Q: What does LAK on r²SCAN geometries give for an O atom (bonded to 2 In and 1 Ga; 3.48 Å from the defect) at an O vacancy (charge 0; the missing O was bonded to 2 Ga and 1 Zn; nearest metals Ga at 1.5 Å, Ga at 1.6 Å, Zn at 2.2 Å, Zn at 3.6 Å and Zn at 3.6 Å) in non-crystalline In–Ga–Zn oxide with [In]:[Ga]:[Zn] = 1:4:1 (remark: such values missed their lab check; a learned potential made the glass)?
A: The ¹⁷O C_Q is 5.00 MHz.

Q: What does LAK on r²SCAN geometries give for an O atom (bonded to 1 Ga and 3 Zn; 3.28 Å from the defect) at interstitial H (charge -1; as a hydroxyl; nearest metals Zn at 2.5 Å, Ga at 2.5 Å, Zn at 2.5 Å, Ga at 2.6 Å and Ga at 3.0 Å) in amorphous ternary oxide containing gallium and zinc in a mole ratio of 1 to 1 (remark: such values missed their lab check; a learned potential made the glass; metals trap two of the electrons; includes a lasting rearrangement of the glass)?
A: The ¹⁷O C_Q is -1.13 MHz.

Task: estimate the HSE06 on r²SCAN geometries result for an O atom (bonded to 1 In and 2 Ga; 3.51 Å from the defect) at interstitial H (charge +1; as a hydroxyl; nearest metals Ga at 2.3 Å, Ga at 2.5 Å, Ga at 2.5 Å, Ga at 2.9 Å and Zn at 3.0 Å) in non-crystalline In–Ga–Zn oxide with [In]:[Ga]:[Zn] = 2:3:1 (remark: such values missed their lab check; a learned potential made the glass; includes a lasting rearrangement of the glass).
Answer: ¹⁷O C_Q 5.49 MHz

Task: estimate the HSE06 on r²SCAN geometries result for an O atom (bonded to 2 Ga and 1 Zn at 1.82 to 2.03 Å) in amorphous ternary oxide containing gallium and zinc in a mole ratio of 5 to 1 (defect-free, melt-quenched sample 4) (remark: such values missed their lab check; a learned potential made the glass).
Answer: ¹⁷O C_Q 4.31 MHz

Task: estimate the LAK on r²SCAN geometries result for an O atom (bonded to 2 In and 1 Ga; 2.56 Å from the defect) at an O vacancy (charge +2; the missing O was bonded to 1 In, 2 Ga and 1 Zn; nearest metals Zn at 2.4 Å, Ga at 2.5 Å, In at 2.8 Å, Ga at 2.9 Å and Ga at 3.5 Å) in non-crystalline In–Ga–Zn oxide with [In]:[Ga]:[Zn] = 3:2:1 (remark: such values missed their lab check; a learned potential made the glass).
Answer: ¹⁷O C_Q 5.18 MHz

Q: What does DFT-r2SCAN give for an O atom (bonded to 2 In and 1 Ga; 2.90 Å from the defect) at an O vacancy holding two H (charge +2; as one H on metal and a hydroxyl; the missing O was bonded to 1 In and 2 Ga; nearest metals Ga at 1.8 Å, Ga at 1.9 Å, In at 2.5 Å, Ga at 3.2 Å and Ga at 3.6 Å) in amorphous ternary oxide containing indium and gallium in a mole ratio of 1 to 5 (remark: such values missed their lab check; a learned potential made the glass; the sign means little, as η is near 1)?
A: The ¹⁷O C_Q is 4.82 MHz and the quadrupolar asymmetry parameter ηQ is 0.92.

Task: estimate the HSE06 on r²SCAN geometries result for an O atom (bonded to 2 In and 1 Zn at 2.00 to 2.12 Å) in amorphous ternary oxide containing indium and zinc in a mole ratio of 1 to 2 (defect-free, melt-quenched sample 7) (remark: such values missed their lab check; a learned potential made the glass; the sign means little, as η is near 1).
Answer: ¹⁷O C_Q 3.46 MHz

Task: estimate the HSE06 on r²SCAN geometries result for an O atom (bonded to 1 In and 2 Ga; 2.89 Å from the defect) at an O vacancy holding one H (charge -1; as H on metal; the missing O was bonded to 2 In and 1 Ga; nearest metals Zn at 1.6 Å, Ga at 1.7 Å, In at 2.3 Å, In at 2.5 Å and In at 3.7 Å) in non-crystalline In–Ga–Zn oxide with [In]:[Ga]:[Zn] = 1:2:1 (remark: such values missed their lab check; a learned potential made the glass; metals trap two of the electrons, and in HSE06 such forms are almost never as stable as charge +1).
Answer: ¹⁷O C_Q 6.06 MHz

Task: estimate the HSE06 on r²SCAN geometries result for an O atom (bonded to 1 In and 2 Ga; 3.55 Å from the defect) at interstitial H (charge -1; as H on metal; nearest metals Ga at 1.5 Å, In at 2.7 Å, Ga at 2.8 Å, Ga at 3.5 Å and Ga at 3.6 Å) in amorphous ternary oxide containing indium and gallium in a mole ratio of 1 to 2 (remark: such values missed their lab check; a learned potential made the glass; usually not the lowest form at this charge; includes a lasting rearrangement of the glass).
Answer: ¹⁷O C_Q 5.15 MHz

Q: What does DFT-r2SCAN give for an O atom (bonded to 3 In; 2.97 Å from the defect) at an O vacancy (charge 0; the missing O was bonded to 2 In and 1 Ga; nearest metals Ga at 1.7 Å, In at 1.9 Å, In at 2.4 Å, In at 3.0 Å and Ga at 3.1 Å) in amorphous In-Ga oxide (In:Ga = 2:1) (remark: such values missed their lab check; a learned potential made the glass)?
A: The ¹⁷O C_Q is 6.14 MHz and the quadrupolar asymmetry parameter ηQ is 0.76.

Q: What does HSE06 on r²SCAN geometries give for an O atom (bonded to 3 In and 1 Zn; 3.94 Å from the defect) at an O vacancy (charge 0; the missing O was bonded to 3 In; nearest metals In at 1.6 Å, In at 2.0 Å, In at 2.4 Å, Zn at 3.1 Å and In at 3.5 Å) in amorphous ternary oxide containing indium and zinc in a mole ratio of 2 to 1 (remark: such values missed their lab check; a learned potential made the glass)?
A: The ¹⁷O C_Q is 1.82 MHz.

Q: What does DFT-r2SCAN give for an O atom (bonded to 3 In at 2.07 to 2.12 Å) in amorphous In-Zn oxide (In:Zn = 5:1) (defect-free, quenched sample 4) (remark: such values missed their lab check; a learned potential made the glass)?
A: The ¹⁷O C_Q is 5.87 MHz and the quadrupolar asymmetry parameter ηQ is 0.32.

Q: What does DFT-r2SCAN give for an O atom (bonded to 2 Ga and 1 Zn at 1.83 to 1.96 Å) in amorphous Ga-Zn oxide (Ga:Zn = 2:1) (defect-free, quenched sample 6) (remark: such values missed their lab check; a learned potential made the glass)?
A: The ¹⁷O C_Q is 5.27 MHz and the quadrupolar asymmetry parameter ηQ is 0.76.

Q: What does DFT-r2SCAN give for an O atom (bonded to 3 In; 2.72 Å from the defect) at an O vacancy holding one H (charge -1; as H on metal; the missing O was bonded to 4 In; nearest metals In at 1.7 Å, In at 1.9 Å, In at 2.6 Å, In at 2.6 Å and In at 4.0 Å) in amorphous In-Ga-Zn oxide (In:Ga:Zn = 10:1:1) (remark: such values missed their lab check; a learned potential made the glass; it may ionize in a larger cell; metals trap two of the electrons, and in HSE06 such forms are almost never as stable as charge +1)?
A: The ¹⁷O C_Q is 4.37 MHz and the quadrupolar asymmetry parameter ηQ is 0.60.

Q: What does LAK on r²SCAN geometries give for an O atom (bonded to 1 Ga and 2 Zn; 3.15 Å from the defect) at an O vacancy holding one H (charge +1; as H on metal; the missing O was bonded to 1 Ga and 2 Zn; nearest metals Ga at 1.8 Å, Zn at 1.9 Å, Zn at 2.4 Å, Zn at 3.3 Å and Zn at 3.4 Å) in amorphous ternary oxide containing gallium and zinc in a mole ratio of 1 to 2 (remark: such values missed their lab check; a learned potential made the glass)?
A: The ¹⁷O C_Q is 4.79 MHz.

Task: estimate the HSE06 on r²SCAN geometries result for an O atom (bonded to 1 In and 2 Ga at 1.82 to 2.27 Å) in amorphous ternary oxide containing indium and gallium in a mole ratio of 1 to 1 (defect-free, melt-quenched sample 6) (remark: such values missed their lab check; a learned potential made the glass).
Answer: ¹⁷O C_Q -4.16 MHz